Simulation summary

At the r²SCAN level, FeMn2N3 (C2/c) shows a cell volume per atom of 10.6 Å³/atom. According to r²SCAN, ZnRh2Co (P4/mmm) has a ΔHf of -0.21 eV atom⁻¹.